DFT results

Calculations on gas-phase ligand exchange between InCl3 and SiH2I2 to form InCl2I and SiH2ClI with r2SCAN-D4//ωB97X-D3(BJ) (remark: not checked against measurements) yield a reaction enthalpy at 298 K of -44.3 kJ/mol.
With PBE0-D3(BJ)//ωB97X-D3(BJ), we obtain for the abstraction by Cl in the gas phase, Al(CH3CH(CH3)O)(CH3)2 + Cl → Al(CH3C(CH3)O)(CH3)2 + HCl a reaction enthalpy at 298 K of -56.0 kJ/mol.
Calculations on the gas-phase reaction of Ir(acac)(cod) with CH3CH2I to give Ir(C2H5)(acac)(cod)I (acac: acetylacetonate, cod: 1,5-cyclooctadiene) with PBE0-D3(BJ)//ωB97X-D3(BJ) (remark: the same calculation in ωB97M-V missed its lab check on transition metals' reaction enthalpies) yield a reaction enthalpy at 298 K of -42.0 kJ/mol.
With r2SCAN-D4//ωB97X-D3(BJ), we obtain for gas-phase ligand exchange between GeCl4 and GeH4 to form GeHCl3 and GeH3Cl (remark: not checked against measurements) a reaction enthalpy at 298 K of -4.6 kJ/mol.